Crystal & Space group & Theory & Net moment [μB/atom] \\
\hline
monoclinic Zr4Y2O11 & #9 & r2SCAN & 0.0 \\